{"compound": "tetragonal O4SiZr", "space_group": "I4_1/amd", "system": "B_Zr", "method": "DD-RSH-CAM", "remark": "a charge may not be stable; this method missed its lab check on levels", "ZPL position for electron capture by a center of charge 0 [eV]": 5.56, "reorganisation energy λ for electron capture by a centre of charge 0 [eV]": 1.64, "average phonon energy for electron capture in charge state 0 [meV]": 83, "Huang–Rhys factor S (lower bound, electron capture, q = 0)": 19.8, "classical electron capture barrier for charge state 0 [eV]": 2.34, "Eem (radiative e⁻ capture, initial charge 0) [eV]": 3.92}
{"compound": "cubic ordered In0.25Al0.75P", "space_group": "P-43m", "system": "Ir_Al, ordered phase of the alloy", "method": "r2SCAN with HSE06 band edges", "ZPL position for electron capture by a center of charge +1 [eV]": 1.45, "reorganisation energy λ for electron capture by a centre of charge +1 [eV]": 0.16, "average phonon energy for electron capture in charge state +1 [meV]": 36, "Huang–Rhys factor S (lower bound, electron capture, q = +1)": 4.3, "classical electron capture barrier for charge state +1 [eV]": 2.69, "spectral width of the emission at room temperature (e⁻ capture, initial q = +1) [eV]": 0.23}
{"compound": "alpha-quartz GeO2", "space_group": "P3_121", "system": "Co_Ge", "method": "HSE06", "remark": "this method missed its lab check on levels", "ZPL position for electron capture by a center of charge 0 [eV]": 2.82, "reorganisation energy λ for electron capture by a centre of charge 0 [eV]": 0.92, "average phonon energy for electron capture in charge state 0 [meV]": 93, "Huang–Rhys factor S (lower bound, electron capture, q = 0)": 9.8, "classical electron capture barrier for charge state 0 [eV]": 1.00, "Eem (radiative e⁻ capture, initial charge 0) [eV]": 1.91}
{"compound": "cubic ordered Ga0.25Al0.75P", "space_group": "P-43m", "system": "Ru_Al, ordered phase of the alloy", "method": "DD-RSH-CAM", "ZPL position for electron capture by a center of charge +1 [eV]": 1.36, "reorganisation energy λ for electron capture by a centre of charge +1 [eV]": 0.24, "average phonon energy for electron capture in charge state +1 [meV]": 37, "Huang–Rhys factor S (lower bound, electron capture, q = +1)": 6.6, "classical electron capture barrier for charge state +1 [eV]": 1.27, "Eem (radiative e⁻ capture, initial charge +1) [eV]": 1.12}
{"compound": "rhombohedral LaAlO3", "space_group": "R-3c", "system": "interstitial P", "method": "r2SCAN with HSE06 band edges", "remark": "a lower state may be missing", "ZPL position for hole capture by a center of charge +1 [eV]": 2.82, "relaxation energy for hole capture in charge state +1 [eV]": 0.99, "average phonon energy for hole capture in charge state +1 [meV]": 52, "Huang–Rhys factor (lower bound) for hole capture in the +1 charge state": 18.9, "classical barrier for nonradiative hole capture in charge state +1 [eV]": 0.86, "emission FWHM at room temperature for hole capture in charge state +1 [eV]": 0.61}
{"compound": "GeAsSe", "space_group": "Pnna", "system": "interstitial Au", "method": "r2SCAN+rVV10 with HSE06 band edges", "remark": "a lower state may be missing", "ZPL position for hole capture by a center of charge -1 [eV]": 1.46, "relaxation energy for hole capture in charge state -1 [eV]": 0.33, "emission FWHM at room temperature for hole capture in charge state -1 [eV]": 0.31}
{"compound": "monoclinic O3W", "space_group": "P2_1/c", "system": "Re_W", "method": "DD-RSH-CAM", "remark": "not converged with the cell's size; a lower state may be missing", "ZPL position for hole capture by a center of charge 0 [eV]": 2.88, "relaxation energy for hole capture in charge state 0 [eV]": 1.01, "average phonon energy for hole capture in charge state 0 [meV]": 100, "Huang–Rhys factor (lower bound) for hole capture in the 0 charge state": 10.2, "classical barrier for nonradiative hole capture in charge state 0 [eV]": 0.86, "emission peak energy for radiative hole capture in charge state 0 [eV]": 1.86}
{"compound": "YAl3N4", "space_group": "Cm", "system": "Ba on Al's site, an ordered alloy, on the 2a site with 4 N neighbours at a mean 1.96 Å", "method": "DD-RSH-CAM", "remark": "this method missed its lab check on levels", "ZPL position for electron capture by a center of charge 0 [eV]": 3.05, "reorganisation energy λ for electron capture by a centre of charge 0 [eV]": 0.85, "average phonon energy for electron capture in charge state 0 [meV]": 63, "Huang–Rhys factor S (lower bound, electron capture, q = 0)": 13.5, "classical electron capture barrier for charge state 0 [eV]": 1.42, "Eem (radiative e⁻ capture, initial charge 0) [eV]": 2.20}
{"compound": "tetragonal ordered In0.5Al0.5P", "space_group": "P-4m2", "system": "Ba_Al", "method": "HSE06", "remark": "not checked against measurements", "ZPL position for electron capture by a center of charge 0 [eV]": 1.59, "reorganisation energy λ for electron capture by a centre of charge 0 [eV]": 0.32, "average phonon energy for electron capture in charge state 0 [meV]": 24, "classical electron capture barrier for charge state 0 [eV]": 1.24, "Eem (radiative e⁻ capture, initial charge 0) [eV]": 1.27, "spectral width of the emission at room temperature (e⁻ capture, initial q = 0) [eV]": 0.32}
{"compound": "cubic ordered Ga0.75Al0.25P", "space_group": "P-43m", "system": "Ru_Ga, ordered phase of the alloy", "method": "r2SCAN with HSE06 band edges", "ZPL position for electron capture by a center of charge +1 [eV]": 1.35, "reorganisation energy λ for electron capture by a centre of charge +1 [eV]": 0.21, "average phonon energy for electron capture in charge state +1 [meV]": 31, "Huang–Rhys factor S (lower bound, electron capture, q = +1)": 6.7, "classical electron capture barrier for charge state +1 [eV]": 1.58, "spectral width of the emission at room temperature (e⁻ capture, initial q = +1) [eV]": 0.26}
{"compound": "cubic ordered In0.25Al0.75As", "space_group": "P-43m", "system": "P_Al, ordered phase of the alloy", "method": "r2SCAN with HSE06 band edges", "ZPL position for hole capture by a center of charge 0 [eV]": 1.12, "relaxation energy for hole capture in charge state 0 [eV]": 0.15, "average phonon energy for hole capture in charge state 0 [meV]": 31, "Huang–Rhys factor (lower bound) for hole capture in the 0 charge state": 4.8, "classical barrier for nonradiative hole capture in charge state 0 [eV]": 1.58, "emission FWHM at room temperature for hole capture in charge state 0 [eV]": 0.22}
{"compound": "cubic ordered Mg0.125Zn0.875Se", "space_group": "F-43m", "system": "Fe_i, ordered phase of the alloy", "method": "HSE06", "remark": "a lower state may be missing; this method missed its lab check on levels", "ZPL position for hole capture by a center of charge +1 [eV]": 1.29, "relaxation energy for hole capture in charge state +1 [eV]": 0.64, "average phonon energy for hole capture in charge state +1 [meV]": 21, "Huang–Rhys factor (lower bound) for hole capture in the +1 charge state": 29.8, "classical barrier for nonradiative hole capture in charge state +1 [eV]": 0.17, "emission peak energy for radiative hole capture in charge state +1 [eV]": 0.65}
{"compound": "Ga7AlAs8", "space_group": "F-43m", "system": "Ir on Al's site, an ordered alloy", "method": "r2SCAN with HSE06 band edges", "remark": "a lower state may be missing", "ZPL position for electron capture by a center of charge +1 [eV]": 0.80}
{"compound": "cubic ordered Mg0.25Zn0.75Se", "space_group": "P-43m", "system": "As_Zn, ordered phase of the alloy", "method": "HSE06", "ZPL position for hole capture by a center of charge 0 [eV]": 1.78, "relaxation energy for hole capture in charge state 0 [eV]": 0.99, "average phonon energy for hole capture in charge state 0 [meV]": 16, "Huang–Rhys factor (lower bound) for hole capture in the 0 charge state": 62.2, "classical barrier for nonradiative hole capture in charge state 0 [eV]": 0.16, "emission peak energy for radiative hole capture in charge state 0 [eV]": 0.80}
{"compound": "cubic ordered ZnSe0.25S0.75", "space_group": "P-43m", "system": "P_Se, ordered phase of the alloy", "method": "HSE06", "remark": "not checked against measurements", "ZPL position for electron capture by a center of charge 0 [eV]": 2.34, "reorganisation energy λ for electron capture by a centre of charge 0 [eV]": 0.45, "average phonon energy for electron capture in charge state 0 [meV]": 28, "Huang–Rhys factor S (lower bound, electron capture, q = 0)": 15.7, "classical electron capture barrier for charge state 0 [eV]": 2.02, "Eem (radiative e⁻ capture, initial charge 0) [eV]": 1.90}
{"compound": "gamma-InSe", "system": "Co_i", "method": "r2SCAN+rVV10 with HSE06 band edges", "remark": "a lower state may be missing", "ZPL position for hole capture by a center of charge 0 [eV]": 0.87, "relaxation energy for hole capture in charge state 0 [eV]": 0.59}
{"compound": "MgZnSe2", "space_group": "P-4m2", "system": "Ru on Zn's site, an ordered alloy", "method": "DD-RSH-CAM", "ZPL position for electron capture by a center of charge +1 [eV]": 2.70, "reorganisation energy λ for electron capture by a centre of charge +1 [eV]": 0.29, "average phonon energy for electron capture in charge state +1 [meV]": 31, "Huang–Rhys factor S (lower bound, electron capture, q = +1)": 9.5, "classical electron capture barrier for charge state +1 [eV]": 4.97, "Eem (radiative e⁻ capture, initial charge +1) [eV]": 2.41}
{"compound": "cubic La2O3", "system": "Si_O", "method": "DD-RSH-CAM", "remark": "an unsure finite-size correction", "ZPL position for hole capture by a center of charge +5 [eV]": 3.26, "relaxation energy for hole capture in charge state +5 [eV]": 0.72, "average phonon energy for hole capture in charge state +5 [meV]": 50, "Huang–Rhys factor (lower bound) for hole capture in the +5 charge state": 14.4, "classical barrier for nonradiative hole capture in charge state +5 [eV]": 2.23, "emission peak energy for radiative hole capture in charge state +5 [eV]": 2.54}
{"compound": "cubic O3SrTi", "system": "Gd_Sr", "method": "DD-RSH-CAM", "remark": "this method missed its lab check on levels", "ZPL position for hole capture by a center of charge 0 [eV]": 3.94, "relaxation energy for hole capture in charge state 0 [eV]": 0.75, "average phonon energy for hole capture in charge state 0 [meV]": 94, "Huang–Rhys factor (lower bound) for hole capture in the 0 charge state": 8.0, "classical barrier for nonradiative hole capture in charge state 0 [eV]": 3.38, "emission peak energy for radiative hole capture in charge state 0 [eV]": 3.19}
{"compound": "Al2SbAs", "space_group": "P-4m2", "system": "Pd on Al's site, an ordered alloy", "method": "HSE06", "ZPL position for hole capture by a center of charge -1 [eV]": 0.73, "relaxation energy for hole capture in charge state -1 [eV]": 0.21, "average phonon energy for hole capture in charge state -1 [meV]": 24, "Huang–Rhys factor (lower bound) for hole capture in the -1 charge state": 8.8, "classical barrier for nonradiative hole capture in charge state -1 [eV]": 0.33, "emission peak energy for radiative hole capture in charge state -1 [eV]": 0.53}
{"compound": "Al8SbAs7", "space_group": "F-43m", "system": "Br on As's site, an ordered alloy, on the 24g site with 4 Al neighbours at a mean 2.47 Å", "method": "r2SCAN with HSE06 band edges", "ZPL position for hole capture by a center of charge 0 [eV]": 0.89}
{"compound": "cubic Dy2O3", "system": "Si_O", "method": "DD-RSH-CAM", "ZPL position for hole capture by a center of charge +4 [eV]": 3.37, "relaxation energy for hole capture in charge state +4 [eV]": 3.01}
{"compound": "orthorhombic perovskite O3PbZr", "space_group": "Pbam", "system": "Co_Zr", "method": "r2SCAN with HSE06 band edges", "remark": "this method missed its lab check on levels", "ZPL position for electron capture by a center of charge -1 [eV]": 2.24, "reorganisation energy λ for electron capture by a centre of charge -1 [eV]": 1.06, "average phonon energy for electron capture in charge state -1 [meV]": 58, "Huang–Rhys factor S (lower bound, electron capture, q = -1)": 18.2, "classical electron capture barrier for charge state -1 [eV]": 0.33, "spectral width of the emission at room temperature (e⁻ capture, initial q = -1) [eV]": 0.65}
{"compound": "cristobalite-like GeSe2", "space_group": "I-42d", "system": "Pt_Ge", "method": "HSE06", "remark": "a lower state may be missing", "ZPL position for electron capture by a center of charge 0 [eV]": 1.45, "reorganisation energy λ for electron capture by a centre of charge 0 [eV]": 0.26, "average phonon energy for electron capture in charge state 0 [meV]": 23, "Huang–Rhys factor S (lower bound, electron capture, q = 0)": 11.4, "classical electron capture barrier for charge state 0 [eV]": 1.36, "Eem (radiative e⁻ capture, initial charge 0) [eV]": 1.19}